DFT results

## monoclinic scandium titanium oxide (Sc₂Ti₄O₉) (space group Cc)
r²SCAN+U results
elastic constant (C46): 3.8 GPa

## orthorhombic tungsten rhodium boride (W₂Rh₃B₅) (space group Imm2)
r2SCAN meta-GGA results
elastic constant (C11): 556 GPa
elastic constant (C12): 147 GPa
elastic constant (C13): 141 GPa
elastic constant (C22): 583 GPa
elastic constant (C23): 198 GPa
elastic constant (C33): 464 GPa

## triclinic C₉H₆DyN₃O₇ (space group P1̄)
r²SCAN+rVV10 results
elastic constant (C45): 1.7 GPa
elastic constant (C46): 3.9 GPa
elastic constant (C56): 0.4 GPa

## orthorhombic intermetallic LaPdZnAl₂ (space group Imm2)
r2SCAN meta-GGA results
elastic constant (C44): 46.7 GPa
elastic constant (C55): 36.3 GPa
elastic constant (C66): 25.4 GPa

## tetragonal intermetallic Hf₂NbZn (space group P4/mmm)
r2SCAN meta-GGA results
remark: elastically unstable
elastic constant (C11): 125 GPa
elastic constant (C12): 154 GPa
elastic constant (C13): 97.5 GPa
elastic constant (C33): 129 GPa
elastic constant (C44): 66.3 GPa
elastic constant (C66): 61.7 GPa

## Y8CoZn2 (space group C2/m)
r2SCAN meta-GGA results
elastic constant (C11): 84.1 GPa
elastic constant (C12): 31.3 GPa
elastic constant (C13): 38.5 GPa
elastic constant (C22): 85.7 GPa
elastic constant (C23): 33.9 GPa
elastic constant (C33): 78.9 GPa

## monoclinic intermetallic Ca₃Rh₂Bi₄ (space group C2/m)
r²SCAN+rVV10 results
elastic constant (C44): 10.7 GPa
elastic constant (C55): 12.9 GPa
elastic constant (C66): 31.7 GPa
elastic constant (C15): 2.5 GPa
elastic constant (C25): 5.8 GPa
elastic constant (C35): -5.5 GPa

## rhombohedral La₂NSe (space group R3̄m)
r2SCAN meta-GGA results
elastic constant (C11): 145 GPa
elastic constant (C12): 66.5 GPa
elastic constant (C13): 69.1 GPa
elastic constant (C33): 158 GPa
elastic constant (C44): 62.2 GPa
elastic constant (C14): 12.1 GPa

## orthorhombic Ga₅As₃Te₃ (space group Pmm2)
r²SCAN+rVV10 results
elastic constant (C44): 41.6 GPa
elastic constant (C55): 43.7 GPa
elastic constant (C66): 18.9 GPa

## monoclinic cesium strontium thorium selenide (Cs₂SrThSe₄) (space group P2/m)
r²SCAN+rVV10 results
elastic constant (C11): 58.4 GPa
elastic constant (C12): 17.9 GPa
elastic constant (C13): 21.5 GPa
elastic constant (C22): 64.0 GPa
elastic constant (C23): 22.3 GPa
elastic constant (C33): 61.6 GPa

## monoclinic scandium cobalt tin carbide (Sc₂Co₂Sn₂C) (space group C2/m)
r2SCAN meta-GGA results
elastic constant (C11): 159 GPa
elastic constant (C12): 75.4 GPa
elastic constant (C13): 50.6 GPa
elastic constant (C22): 135 GPa
elastic constant (C23): 92.9 GPa
elastic constant (C33): 158 GPa

## LaIrPdP2 (space group P4/nmm)
r2SCAN meta-GGA results
elastic constant (C11): 249 GPa
elastic constant (C12): 107 GPa
elastic constant (C13): 112 GPa
elastic constant (C33): 250 GPa
elastic constant (C44): 77.7 GPa
elastic constant (C66): 62.4 GPa

## cubic intermetallic Cd₃In (space group Pm3̄m)
r2SCAN meta-GGA results
remark: elastically unstable
elastic constant (C11): 86.2 GPa
elastic constant (C12): 31.5 GPa
elastic constant (C44): -4.3 GPa

## monoclinic C₁₂H₁₂CoO₆ (space group P2₁/c)
r²SCAN+rVV10 results
elastic constant (C11): 121 GPa
elastic constant (C12): 37.3 GPa
elastic constant (C13): 38.2 GPa
elastic constant (C22): 36.3 GPa
elastic constant (C23): 25.3 GPa
elastic constant (C33): 37.3 GPa

## AlCrRhO6 (space group P42nm)
r2SCAN meta-GGA results
elastic constant (C11): 302 GPa
elastic constant (C12): 224 GPa
elastic constant (C13): 158 GPa
elastic constant (C33): 486 GPa
elastic constant (C44): 129 GPa
elastic constant (C66): 224 GPa

## Ba6Sc2Al4O15 (space group P2/c)
r2SCAN meta-GGA results
elastic constant (C44): 65.8 GPa
elastic constant (C55): 75.9 GPa
elastic constant (C66): 70.0 GPa
elastic constant (C15): 6.0 GPa
elastic constant (C25): 0.4 GPa
elastic constant (C35): -5.5 GPa

## tetragonal intermetallic Hf₄CuAg (space group P4/mmm)
r2SCAN meta-GGA results
elastic constant (C11): 206 GPa
elastic constant (C12): 68.0 GPa
elastic constant (C13): 97.5 GPa
elastic constant (C33): 163 GPa
elastic constant (C44): 73.7 GPa
elastic constant (C66): 47.7 GPa

## Ag5Au3S4 (space group P1)
r2SCAN meta-GGA results
elastic constant (C44): 11.7 GPa
elastic constant (C55): 6.1 GPa
elastic constant (C66): 6.9 GPa
elastic constant (C14): 0.7 GPa
elastic constant (C15): 2.3 GPa
elastic constant (C16): -2.8 GPa

## monoclinic LiC₂O₂ (space group C2/m)
r2SCAN meta-GGA results
elastic constant (C11): 112 GPa
elastic constant (C12): 25.2 GPa
elastic constant (C13): 36.2 GPa
elastic constant (C22): 116 GPa
elastic constant (C23): 35.5 GPa
elastic constant (C33): 62.2 GPa

## tetragonal intermetallic Co₃Ni (space group I4/mmm)
r2SCAN meta-GGA results
elastic constant (C11): 278 GPa
elastic constant (C12): 185 GPa
elastic constant (C13): 181 GPa
elastic constant (C33): 303 GPa
elastic constant (C44): 160 GPa
elastic constant (C66): 164 GPa

## cubic intermetallic BaSrPd₄ (space group F4̄3m)
r2SCAN meta-GGA results
elastic constant (C11): 114 GPa
elastic constant (C12): 70.9 GPa
elastic constant (C44): 37.5 GPa

## BaPdScSe3 (space group Pnma)
r²SCAN+rVV10 results
elastic constant (C44): 28.7 GPa
elastic constant (C55): 20.6 GPa
elastic constant (C66): 40.5 GPa

## orthorhombic intermetallic Ca₅YZn₆ (space group Cmmm)
r2SCAN meta-GGA results
elastic constant (C44): 36.5 GPa
elastic constant (C55): 36.6 GPa
elastic constant (C66): 17.7 GPa

## orthorhombic intermetallic Sr₃Ag₂Sn (space group Cmmm)
r2SCAN meta-GGA results
elastic constant (C44): 19.4 GPa
elastic constant (C55): 22.5 GPa
elastic constant (C66): 17.3 GPa

## rhombohedral strontium calcium platinum oxide (Sr₃CaPtO₆) (space group R3̄c)
r2SCAN meta-GGA results
elastic constant (C11): 182 GPa
elastic constant (C12): 73.9 GPa
elastic constant (C13): 67.2 GPa
elastic constant (C33): 239 GPa
elastic constant (C44): 67.4 GPa
elastic constant (C14): 7.7 GPa

## hexagonal intermetallic YMgNi (space group P6̄2m)
r2SCAN meta-GGA results
elastic constant (C11): 92.3 GPa
elastic constant (C12): 61.3 GPa
elastic constant (C13): 60.9 GPa
elastic constant (C33): 89.1 GPa
elastic constant (C44): 25.8 GPa

## monoclinic rubidium actinium palladium oxide (RbAcPdO₃) (space group C2/m)
r2SCAN meta-GGA results
elastic constant (C44): 25.0 GPa
elastic constant (C55): 25.4 GPa
elastic constant (C66): 45.5 GPa
elastic constant (C15): 8.1 GPa
elastic constant (C25): -0.3 GPa
elastic constant (C35): -2.5 GPa

## monoclinic sulphur trioxide (space group P2₁/c)
r²SCAN+rVV10 results
elastic constant (C44): 8.3 GPa
elastic constant (C55): 8.0 GPa
elastic constant (C66): 14.0 GPa
elastic constant (C15): 2.4 GPa
elastic constant (C25): 2.2 GPa
elastic constant (C35): -1.3 GPa

## monoclinic lanthanum yttrium arsenide (La₅YAs₆) (space group C2/m)
r²SCAN+rVV10 results
elastic constant (C11): 131 GPa
elastic constant (C12): 37.9 GPa
elastic constant (C13): 50.3 GPa
elastic constant (C22): 131 GPa
elastic constant (C23): 50.6 GPa
elastic constant (C33): 118 GPa

## MgV3O6 (space group P1)
r²SCAN+U results
elastic constant (C44): 74.5 GPa
elastic constant (C55): 78.5 GPa
elastic constant (C66): 56.5 GPa
elastic constant (C14): 29.6 GPa
elastic constant (C15): 21.4 GPa
elastic constant (C16): -32.3 GPa

## monoclinic C₁₄H₁₆O₃ (space group P2₁/m)
r²SCAN+rVV10 results
remark: elastically unstable
elastic constant (C46): -2.0 GPa

## Au7Al2Sn2 (space group P-1)
r2SCAN meta-GGA results
elastic constant (C24): 10.1 GPa
elastic constant (C25): 6.4 GPa
elastic constant (C26): 1.8 GPa
elastic constant (C34): 10.7 GPa
elastic constant (C35): 7.3 GPa
elastic constant (C36): -6.5 GPa